Calculated properties

Formula; System; Theory; Remark; Result
unsupported 8-cation-layer HfO2 (110) slab cleaved from the monoclinic P21/c phase; each surface carrying 3 added HCl per 38 Å²; r²SCAN+rVV10; "not checked against measurements; sensitive to the arrangement of H; the k-mesh can miss a band edge"; χ (bulk CBM, two-surface average) 4.26 eV
free-standing (100) slab of antipolar orthorhombic (Pbca) Hf0.5Zr0.5O2 with 6 cation layers; indexed with a = 10.0 Å, b = 5.2 Å, c = 5.1 Å, alternating Hf/Zr layers, coverage of 2 HCl per 27 Å² surface cell on each side; one-shot HSE06 on r²SCAN+rVV10 orbitals and geometries; "not checked against measurements; sensitive to the arrangement of H; the k-mesh can miss a band edge"; χ (bulk CBM, two-surface average) 3.91 eV
Pca2_1 ZrO2 (111) slab in vacuum (3 cation layers); polar axis along c, 4 H2O adsorbed on each surface and 1 H⁺ transferred from the positive to the negative surface per 46 Å² cell; one-shot HSE06 on r²SCAN+rVV10 orbitals and geometries; "not checked against measurements; some molecules are loosely bound and turn easily; sensitive to the arrangement of H; the k-mesh can miss a band edge"; χ (bulk CBM, P⁺ surface) 1.41 eV
unsupported 6-cation-layer slab model of the (111) surface of cubic fluorite CeO2 (Fm-3m); clean surface, 1×2 supercell; one-shot HSE06 on r²SCAN+rVV10 orbitals and geometries; "not checked against measurements; one-shot gaps come out too wide in this compound; the k-mesh can miss a band edge"; "E_ea averaged over the two sides 2.76 eV; calculated band gap (counting any surface states) 4.41 eV"